First-principles data

A surface Si atom (bonded to 3 N, and to C of the adsorbate; 0.2 Å below the adsorbate-free surface's top heavy atom) beside intact adsorbed HfCp(NMe2)3 on pristine β-Si3N4(0001) (coverage 0.67 per nm²) was studied in r2SCAN ΔSCF on r2SCAN+rVV10 geometries (remark: its lab check passed, but had no case like this; the surface is metastable, as it has a lower form; partly dissociated, with a bond stretched by over 18%; at best metastable, as a reacted form is lower), where its core-level Si 2p3/2 binding energy (from the vacuum level of the adsorbate-free surface, calibrated to one measured line) equals 106.71 eV, its core-level Si 2p3/2 binding-energy shift (relative to the substrate's own line) equals -0.10 eV, its initial-state part of the Si 2p3/2 shift (relative to the substrate's own line) equals 0.07 eV and its final-state (screening) part of the Si 2p3/2 shift (relative to the substrate's own line) equals -0.17 eV.
Within DFT-r2SCAN, the Va_Ti defect in antiferrodistortive strontium titanate (net spin 1 μB at charge -1 and 0 μB at charge -2, in a metastable form at charge -1) (remark: one charge is never the lowest (negative U); one charge would lose its carrier to a band; depends on the cell's size; may include a distortion of the host itself; such barriers missed their lab check, and real ones can be far lower) is found to have a classical capture barrier from the configuration-coordinate curves (electron capture at charge -1) of 0.16 eV.
Within r2SCAN on HSE06 geometries, the Pt_i defect in wurtzite gallium nitride (charge +1, spin 1/2, about C1 symmetry, nucleus: Ga with 4 N at 1.89 to 2.05 Å and 1 Pt at 2.48 Å, 2.48 Å from the atom with the most spin) (remark: the isotropic part lacks core polarization; in a test radical the isotropic part was over 25% off the all-electron value) is found to have an isotropic ⁶⁹Ga hyperfine coupling a of -95.3 MHz and an axial ⁶⁹Ga hyperfine coupling b (A∥ = a + 2b) of -2.73 MHz.
Within r2SCAN on r2SCAN+rVV10 geometries, an O atom (in C4O4W; bonded to C, and to 3 W of the surface) of the adsorbed product of the step W(CO)5* → W(CO)4* + CO* (earlier: W(CO)6 dissociates at its bond to CO) on clean W(110) surface (coverage 0.88 per nm²) (remark: the product may have lower forms) is found to have a Bader charge of O (ground state) of -1.15 e, a Bader charge of O (with the core hole, counting its charge) of -0.77 e and an adsorbate's gain of Bader electrons with the core hole (which overstates the charge transfer) of 0.80.